Calculated properties

According to transition-state theory on rev-vdW-DF2//r2SCAN+rVV10 (no better than guessing on published processes), the initial uptake of tetrakis(ethylmethylamido)hafnium with no inhibitor on Si(100)-(2×1), with one NH2 and one H on each dimer, and every NH2 on the same side of the row versus amorphous SiO2 with 4.1 OH per nm² (precursor partial pressure 10 Pa) (remark: this method missed its lab check on sticking probabilities; first steps on ideal surfaces, not a film's selectivity; one patch of a glass that a learned potential made; the slab has a lower form; this approach missed its lab check on selectivity; uptake on SiO2 may be too high) has a log10[r(nitrided Si)/r(SiO2)] at 150 °C of -2.7, a log10[r(nitrided Si)/r(SiO2)] at 250 °C of -3.9 and a log10[r(nitrided Si)/r(SiO2)] at 350 °C of -4.7.